Simulation summary

Within a collision-limit estimate on CCSD(T)//PBE0-D3(BJ), the gas-phase reaction SiF3(OMe) → SiF2(OMe) + F (remark: not checked against measurements) is found to have a maximum possible log10 k∞ at 200 °C, k∞ in s⁻¹ of -58.0, a maximum possible log10 k∞ at 300 °C, k∞ in s⁻¹ of -44.7 and a maximum possible log10 k∞ at 400 °C, k∞ in s⁻¹ of -35.4.
cyclo[CH2CH2CH2CH2CH2CH2CH2CH]* on Cu(111) was studied in rev-vdW-DF2, where its adsorbate net charge from Bader charge analysis equals -0.20 e, its ΔΦ (after minus before adsorption) at one adsorbate per 0.9 nm² equals -0.73 eV and its highest harmonic vibrational frequency of the adsorbate equals 2964 cm^-1.
the gas-phase ion-pair formation e⁻ + ZrCl3I → ZrCl3⁺ + I⁻ + e⁻ was studied in CCSD(T)//ωB97X-D3(BJ) (remark: not checked against measurements), where its thermochemical threshold at 0 K equals 8.31 eV.
Re on Ga's site in InGaZnO4 (space group P2/m) (Ga and Zn ordered in rows, charge +3, spin 1/2, about Cs symmetry, nucleus: In with 6 O at 2.11 to 2.36 Å, 3.72 Å from the atom with the most spin, mean of 2 alike) was studied in DD-PBE0 on HSE06 geometries (remark: the isotropic part lacks core polarization), where its isotropic hyperfine coupling constant a_iso for ¹¹⁵In equals 11.0 MHz and its ¹¹⁵In anisotropic HF coupling A_aniso (A∥ = A_iso + 2A_aniso) equals 1.20 MHz.
Within transition-state theory on HSE06-D3(BJ)//r2SCAN+rVV10, MoO2Cl2 adsorbed on a full inhibitor layer of iodoethane (bound by EtI + H* → C2H5* + HI; 4.5 per nm²) on amorphous Al2O3 with 7.2 OH per nm² (1.11 nm² cell, gas at 10 Pa) (remark: not checked against measurements; one patch of a glass that a learned potential made; the slab has a lower form; with estimated vibrations) is found to have a log10(θ) at adsorption-desorption equilibrium for the intact molecule, 400 °C, reactions ignored of -6.1.
Within CCSD(T)//ωB97X-D3(BJ), gaseous BiMe (name: methylbismuth) is found to have an adiabatic IE of 7.46 eV.
the SiCl2I(a) → SiClI(a) + Cl(a) step on the C49-TiSi2(021) slab terminated by Si (bulk cell with a < c < b) was studied in harmonic transition-state theory on RPBE//rev-vdW-DF2 (remark: the barrier may be far too high, as the path may not begin at the reactant's lowest pose), where its base-10 logarithm of the per-site reverse rate constant in s⁻¹ at 300 °C and unit coverages equals 2.1.
The reaction MoF6 → MoF5* + F* (with one of the surface's OH pulled off it and onto the Mo, so that the unit has no bond to the surface) on amorphous MoO3 surface bearing 4.1 OH groups per square nanometer, a model of the native oxide on Mo metal (supercell area 1.46 nm², p_gas = 10 Pa) was studied in transition-state theory on rev-vdW-DF2//r2SCAN+rVV10 (remark: this method missed its lab check on sticking probabilities; from a constrained structure, not a true saddle; one patch of a glass that a learned potential made; with estimated vibrations), where its Arrhenius activation energy for reaction from the adsorbed state (250 °C) equals 0.28 eV, its log10(k/s⁻¹) from the adsorbed state at 250 °C equals 11.3 and its lg(rf / s⁻¹) per site, reverse reaction excluded, T = 250 °C equals -1.3.
the gas-phase ion-pair formation e⁻ + AlMe2(NCO) → AlMe(NCO)⁺ + CH3⁻ + e⁻ was studied in PBE0-D3(BJ)//ωB97X-D3(BJ) (remark: not checked against measurements), where its thermochemical threshold at 0 K equals 10.41 eV.
a freestanding ZrO2 membrane with (001) faces and 6 cation layers, derived from the polar oIII polymorph (Pca2_1) (polar axis c, with 2 × (O added as a peroxide) on each face per 27 Å² cell, faces named by its polarization as cut) was studied in HSE06 on r2SCAN+rVV10 geometries (remark: not checked against measurements; the film left that phase as it relaxed, and what it became depends on the search; the k-mesh can miss a band edge), where its ionization potential of the positively poled surface equals 8.55 eV, its IP on the negative side of the polarization equals 8.55 eV, its electron affinity of the positive polar surface equals 4.09 eV, its electron affinity of the negative polar surface equals 4.10 eV and its computed band-gap energy (counting any surface states) equals 4.45 eV.
B-doped wurtzite Al0.67Sc0.33N with B on 16.7% of cation sites (film orientation (0001), +2% biaxial strain, single quasi-random Al24Sc16B8N48 supercell, lowest unconstrained path located for switching 48 formula units) was studied in r2SCAN+rVV10, where its V‡ per cation site equals 22.20 Å3, its c/a ratio at the saddle point equals 1.450 and its computed band-gap energy (at the transition state) equals 2.43 eV.
Within r2SCAN+rVV10, the short-circuited NbN(111)/wz-Ga0.67Sc0.33N(0001)/NbN(111) heterostructure with each electrode terminated by its N plane (8-cation-plane alloy slab with ordered zigzag chains of the minor cation, NbN in the NaCl structure epitaxially strained to the slab, atomically abrupt contacts, no domain walls) (remark: not checked against measurements) is found to have an algebraically smaller principal strain of the electrode made commensurate with the film (compression negative) of 6.2 % and a maximum principal strain of the electrode matched to the film (tensile positive) of 6.2 %.
Within RPBE on rescaled r2SCAN geometries, a free-standing (111) slab, 0.67 nm thick, of iridium (space group No. 225) (3 atomic planes, ordered array of 7.8 O adatoms per nm² on the upper surface) (remark: not checked against measurements) is found to have an energy of adsorption per oxygen atom from 1/2 O2, negative when bound, neglecting zero-point vibrations of -1.26 eV.
ZrO2 in the antipolar Pbca structure with a cation-site Ge doping level of 3.12% (no applied stress, one SQS realization with cell contents Zr31GeO64) was studied in HSE06 on r2SCAN+rVV10 geometries (remark: not checked against measurements), where its top of the occupied states relative to that of the polar Pca2_1 phase, anion-aligned equals 0.04 eV and its lowest unoccupied level relative to that of the polar Pca21 phase, aligned at the anions equals -0.39 eV.
An N atom (in C8H25HfN4; bonded to 2 C and Hf; one of 2 alike) of reacted Hf(NMe2)4 (turned into C8H25HfN4 (with H from the slab, on Hf and O)) on monoclinic HfO2(001) hydroxylated to 7.6 bridged OH groups/nm² (adsorbate coverage of 0.95 per nm²) was studied in r2SCAN ΔSCF on r2SCAN+rVV10 geometries (remark: not checked against measurements; other products may be lower), where its N 1s binding energy shift relative to N bonded to 2 C and one Hf in gas-phase TDMAH equals -0.16 eV, its N 1s core-level shift in the initial-state approximation, referenced to N bonded to 2 C and Hf in gas-phase Hf[N(CH3)2]4 equals 0.76 eV and its final-state (FS) term of the N 1s CLS vs. N coordinated by 2 C and Hf in a free TDMAH molecule equals -0.92 eV.
Within HSE, a hafnium substitutional on molybdenum in 3R-molybdenum(IV) sulfide (space group No. 160) (chemical potentials referenced to the elemental phases) (remark: a hybrid suits this metal reservoir poorly; not checked against measurements) is found to have a defect formation energy E^f for a mid-gap Fermi level of -1.20 eV, a preferred defect charge q with the electron chemical potential at mid-gap of -2 e, a charge-state -1 formation energy (EF at the VB maximum) of -0.41 eV and a charge-state -2 formation energy (EF at the VB maximum) of 0.14 eV.